Simulation summary

[r2SCAN+rVV10] zinc-blende ZnS(110), with one H2S for each top Zn, a third of them split into SH and H, band of the wag of SH2 bonded to Zn (mixed with the rock of SH2 bonded to Zn; the higher in wavenumber of 2 such; one mode per cell) at the reacting site after the step S-H* + HfCl4 → S-HfCl3* + HCl, 1.2 nm² cell (remark: the product may have lower forms): harmonic vibrational frequency = 543 cm-1, harmonic wavenumber after deuteration (H → D) = 392 cm-1
[RPBE-D3//r2SCAN+rVV10] Ta(NtBu)(NEt2)3 adsorbed on Si(100)-(2×1), with one NH2 and one H on each dimer, and every NH2 on the same side of the row, molecular adsorption, coverage 0.42 nm⁻² (remark: not checked against measurements): energy of adsorption, negative when adsorption is favorable = -0.85 eV
[r2SCAN+rVV10] amorphous As2Se3, one H2 molecule, at one cell's bottleneck, centred 1.52 Å from the nearest atom of the undisturbed glass, closest contact H to Se 2.63 Å, at the transition state (remark: a learned potential made the glass): net charge of the molecule from Bader analysis = -0.04 e, length of the intramolecular bond (r_intra) = 0.751 Å, maximum displacement magnitude among the glass matrix atoms = 1.53 Å, ΔE_strain of the amorphous host = 0.26 eV
[r2SCAN] B1 MgO, complex formed by a N substitutional on O and a Ti substitutional on Mg, charge 0, C4v symmetry, atom: the defect's N, with 1 Ti and 5 Mg as neighbours: Einstein frequency along the stiffest axis (all other atoms fixed) = 706 cm-1, Einstein-oscillator wavenumber ν̃_E for one atom vibrating along its second-stiffest axis in an otherwise rigid lattice = 551 cm-1, Einstein wavenumber along the softest principal axis (all other atoms fixed) = 551 cm-1
[PW6B95-D3(BJ)//ωB97X-D3(BJ)] gaseous Ru(NH2)F4: energy of the quartet relative to the doublet = 24.3 kJ/mol
[r2SCAN] cubic RuSi in Pm-3m, Nb diffusion by exchange with a vacancy, Si sublattice, paired with V_Si, rich limits at the elemental references or the onset of spontaneous vacancy formation, other compounds not considered (remark: this method missed its lab check; may not be converged with the cell's size; diffusion in real samples may be far faster): Q with thermal equilibrium vacancies (Ru-rich limit) = 3.91 eV, Q with thermal equilibrium vacancies (Si-rich limit) = 4.18 eV
[DD-r2SCAN] InGaZnO4 in P2/m, Si on Ga's site next to interstitial F, with its cations ordered, net spin 1 μB at charge +1 and 0 μB at charge 0, in a metastable form at charge 0 (remark: the same atoms are lower as another defect): E(+1/0) - E_VBM = 1.34 eV, E_CBM - E(+1/0) = 2.74 eV
[HSE06] rutile SnO2 in P42/mnm, Rh substitutional on Sn, charge +1, spin 1, about D2h symmetry, nucleus: Rh with 6 O at 1.94 to 1.96 Å, part of the defect and with the most spin (remark: transition-metal guests' couplings missed their lab check; the orbital term is left out, and may be large): smallest-magnitude eigenvalue of the ¹⁰³Rh hyperfine tensor A = 17.0 MHz, rhodium-103 principal hyperfine constant of middle magnitude = 49.4 MHz, ¹⁰³Rh principal hyperfine coupling of largest magnitude = 49.7 MHz, A_iso,cp(¹⁰³Rh) = 12.9 MHz
[PBEsol on HSE06 geometries] wurtzite AlN in P63mc, complex formed by a Zn substitutional on Al and H in an interstitial position, +1 charge state, S = 1/2, symmetry close to Cs: total aluminum spin population = 0.03 electrons, total hydrogen spin population = 0.00 electrons, total nitrogen spin population = 0.91 electrons, total zinc spin population = 0.06 electrons
[RPBE//rev-vdW-DF2] elementary step Al(CH3)Cl* → AlCl* + CH3* on the Al-terminated D0₂₃-ZrAl3(110) slab (remark: this method puts whole depositions too far uphill): Δ_rE for separately adsorbed species = 0.32 eV
[HSE06 on r2SCAN+rVV10 geometries] a bilayer of α-In2Se3-type Al2Te3 (fourfold side down) in AbBcA BcCaB stacking, sites lettered from the bottom, anions in capitals (remark: not checked against measurements; rough, as the gap is nearly or fully closed): valence-band maximum (VBM) aligned to the vacuum above the slab (at a fraction 0.26 of the Γ→M line) = -6.032 eV, VBM weight on layer 1 from the bottom = 0.00 %, VBM weight on layer 2 from the bottom = 100 %, CBM energy vs. the upper vacuum level (at 0.96 of Γ→M) = -5.958 eV, fraction of the CBM probability density in layer 1 from the bottom = 97 %, fraction of the CBM probability density in layer 2 from the bottom = 3 %
[HSE06 on r2SCAN geometries] a-Ga-Zn-O (cation ratio Ga:Zn = 5:1), Ga atom (bonded to 5 O at 1.86 to 2.13 Å) (the lower in coupling of 2 such), defect-free, melt-quenched sample 8 (remark: such values missed their lab check; a learned potential made the glass): ⁷¹Ga C_Q = -17.1 MHz
[PBEsol on r2SCAN geometries] Ta2C in P-3m1, Ca migration by the vacancy mechanism, on Ta's site, paired with a vacancy of Ta (remark: the same calculation in r2SCAN missed its lab check): activation energy of diffusion at a fixed vacancy concentration = 2.78 eV
[r2SCAN+rVV10] slab model of the orthorhombic Pca21 ZrO2 (001) surface (free-standing, 6 cation layers), P ∥ c, 1×2 lateral cell, 2 OH⁻ on the positive end and 2 H⁺ on the negative end, 1 Zr replaced by Y with 1 H_i per 53 Å² cell, dopants in cation layer 1 counted from the positive face (remark: this method missed its lab check; includes a lasting rearrangement of the host): segregation energy relative to the middle of the film (negative = favorable) = -0.997 eV per Y
[ωB97M-V//r2SCAN+rVV10] ScF3(100) at its sixfold site, reaction Sc(NMe2)* + F* + Ga(NMe2)3(g) → Sc(NMe2)2* + GaF(NMe2)2(g) at a top Sc atom (originally bonded to 6 F), 1.62 nm² cell (remark: not checked against measurements; a state may be metastable): ΔE of ligand uptake = 0.65 eV
[HSE06] O dangling bond (backed by one Si) with added F near the interface of SiO2 on the polar faces of 4H-SiC, 3.3 Å from interface 1 on the amorphous SiO2 side, Si-face (0001) 4H-SiC/SiO2 interface (remark: one site in one model; shallow levels aren't counted; a lower structure may be missing; the passivant doesn't stay bonded at the defect; the defect moves or rebonds away from this site; a charge that is stable in HSE06 wasn't tried in r2SCAN; its depth differs with its charge): most stable defect charge state at the valence-band edge of 4H-SiC = 1 e, lowest-formation-energy charge state at the 4H-SiC conduction band minimum = -2 e
[r2SCAN] a-In-Ga-O (cation ratio In:Ga = 1:2), O atom (bonded to 3 Ga; 3.08 Å from the defect) at an O vacancy holding one H (charge -1; as H on metal; the missing O was bonded to 3 Ga; nearest metals Ga at 1.9 Å, Ga at 2.1 Å, Ga at 2.4 Å, Ga at 2.7 Å and Ga at 3.4 Å) (remark: such values missed their lab check; a learned potential made the glass; it may ionize in a larger cell; metals trap two of the electrons, and in HSE06 such forms are almost never as stable as charge +1): ¹⁷O quadrupolar coupling constant C_Q = 5.01 MHz, EFG tensor asymmetry = 0.33
[r2SCAN] non-crystalline Ga2O3, Ga atom (with a share of the trapped electrons; neighbours O at 1.89, 1.91 and 2.00 Å; nearest metal Ga at 2.54 Å; 1.4 Å from the defect) at an O vacancy (charge 0; the missing O was bonded to 3 Ga; nearest metals Ga at 1.4 Å, Ga at 1.7 Å, Ga at 2.3 Å, Ga at 3.0 Å and Ga at 3.6 Å) (remark: not checked against measurements; a learned potential made the glass; with the core hole its sign may differ): Ga 1s binding energy shift in the initial-state approximation, relative to the Ga mean in the pristine film = -0.12 eV, initial-state Ga 1s core-level shift (CLS) from the same atom's binding energy in the pristine structure = -0.01 eV
[r2SCAN] a-InGaZnO (In:Ga:Zn = 3:2:1), O atom (bonded to 1 In, 2 Ga and 1 Zn; 3.29 Å from the defect) at an O vacancy holding one H (charge +1; as H on metal; the missing O was bonded to 2 In, 1 Ga and 1 Zn; nearest metals In at 2.0 Å, In at 2.1 Å, Ga at 2.7 Å, Zn at 2.9 Å and Zn at 3.0 Å) (remark: such values missed their lab check; a learned potential made the glass): ¹⁷O quadrupolar coupling constant C_Q = 1.78 MHz, EFG tensor asymmetry = 0.33
[HSE06] interstitial H near the a-Al2O3/a-SiO2 interface, distance to interface 1 = 3.6 Å, in a-SiO2, CN(O) = 1 at q = +1, CN(Si) = 1 at q = -1 (remark: one site in one model; a metastable level; its depth differs with its charge; this method missed its lab check): 0/-1 CTL referenced to the VBM of amorphous SiO2 = 2.83 eV, E_c − E(0/-1), amorphous SiO2 = 4.64 eV
[r2SCAN+rVV10] tetragonal (P4mm) BaTiO3(001) sandwiched between short-circuited Pt(001) electrodes, film 17 cation planes thick, BaO-terminated on both sides, -3% biaxial strain, fcc Pt electrodes strained to fit the film, abrupt interfaces and a single domain, plane 1 next to the interface P points away from (remark: not checked against measurements): average Bader charge of the cations in cation plane 7 = 1.56 e, average Bader charge of the cations in cation plane 8 = 2.26 e, average Bader charge of the cations in cation plane 9 = 1.56 e, average Bader charge of the cations in cation plane 10 = 2.26 e, average Bader charge of the cations in cation plane 11 = 1.56 e, average Bader charge of the cations in cation plane 12 = 2.26 e
[r2SCAN] Pmc21 MgZnO2 doped with 2.6×10^21 cm^-3 In on Mg sites (12.5% substitution), ordered alloy, periodic array of neutral dopants, at the undoped r2SCAN lattice, site symmetry m (remark: not checked against measurements): mean radius R_1 of the first coordination shell of In = 2.095 Å, shortest bond length around In = 2.086 Å, largest distance from In to a nearest neighbor = 2.111 Å, off-centre displacement of indium = 0.00 Å, mean nearest-neighbour distance at the substitution site in the pristine host = 1.964 Å
[HSE06] wurtzite GaN with Sr on 8.33% of the cation sites and Sn on 8.33% of the cation sites, stress-free, one quasi-random Ga40Sr4Sn4N48 cell (remark: not checked against measurements): a-axis lattice constant = 3.275 Å, c = 5.293 Å
[r2SCAN on a learned potential's geometries] an extra F atom in amorphous Ru37Ta37N26, mean over cells (remark: a learned potential made the glass; too high, as those sites weren't relaxed in DFT): median ΔE of the other sites relative to the lowest-energy site = 2.73 eV